Calculated properties

crystal & theory & lattice thermal conductivity along the a axis at 300 K from the Boltzmann transport equation with HSE06 [W m⁻¹ K⁻¹] & κ$_{ph}$,b (300 K, HSE06 BTE) [W m⁻¹ K⁻¹] & c-axis lattice thermal conductivity at 300 K from the Boltzmann transport equation with HSE06 [W m⁻¹ K⁻¹] & phonon mean-free-path at a normalised accumulated thermal conductivity of 0.5 at 300 K (Peierls–Boltzmann equation, HSE06) [nm] & isotropic average of κ$_{l}$ at 300 K in the absence of isotopic disorder (HSE06 Boltzmann transport calculation) [W m⁻¹ K⁻¹] & HSE06-BTE ratio of four-phonon to total scattering for heat-conducting modes at T = 300 K [%] \\
\hline
double perovskite Ca$_{2}$InTaO$_{6}$ & HSE06 & 4.72 & 4.37 & 4.98 & 32.6 & 4.71 & 10.6 \\